## Ru2CSi in P21, no. 4, (100) slab, 4.4 Å thick film
DFT-PBEsol results
mean nearest-neighbour distance: 2.048 Å
film thickness (nucleus to nucleus): 2.911 Å
shortest interatomic distance: 1.931 Å

## ordered Sn0.5Si0.5O2 in P-421m, no. 113, neutral tin on the silicon site (Sn_Si), supercell size: 24 atoms, reference: pure elements
SCAN results
remark: doubtful: it includes the strain energy of another functional's geometry
formation energy E_f: 3.69 eV